First-principles data

RhLaPF in P4/nmm, neutral phosphorus-on-rhodium antisite (P_Rh), 32-atom cell / DFT-r2SCAN / mean outward shift of the defect site's first shell of neighbours 0.131 Å / largest shift of a host atom 0.136 Å